## Sr2TaNbN2O4 (space group P4cc)
MS1 results
remark: doubtful: it includes the strain energy of another functional's geometry
energy relative to the I4 order: -0.908 meV/atom